Simulation summary

| crystal | space group | method | result |
|---|---|---|---|
| monoclinic Y<sub>2</sub>PdPt | P2<sub>1</sub>/m | DFT (r2SCAN) | electrons per atom (filled shells, Y 4d) 1.9; band centre from the Fermi level (filled shells, Y 4d) -2.50 eV; electrons per atom (filled shells, Pd 4d) 9.3; band centre from the Fermi level (filled shells, Pd 4d) -3.33 eV; electrons per atom (filled shells, Pt 5d) 9.0; band centre from the Fermi level (filled shells, Pt 5d) -3.52 eV |
| SrEuAg2S2F2 | P4mm | DFT (r2SCAN) | electrons per atom (filled shells, S 3p) 5.0; band centre from the Fermi level (filled shells, S 3p) -4.22 eV; electrons per atom (filled shells, F 2p) 5.6; band centre from the Fermi level (filled shells, F 2p) -7.08 eV |
| PbMgGeCl6 | P-31c | r2SCAN+rVV10 | electrons per atom (filled shells, Pb 6s) 2.0; band centre from the valence band top (filled shells, Pb 6s) -6.82 eV; electrons per atom (filled shells, Pb 6p) 1.2; electrons per atom (filled shells, Ge 4s) 2.0; band centre from the valence band top (filled shells, Ge 4s) -5.79 eV; electrons per atom (filled shells, Ge 4p) 1.5 |
| C8H3BrO4Zn | P21/c | r2SCAN+rVV10 | electrons per atom (filled shells, O 2p) 4.8; band centre from the valence band top (filled shells, O 2p) -3.51 eV; electrons per atom (filled shells, Br 4p) 5.0; band centre from the valence band top (filled shells, Br 4p) -1.91 eV |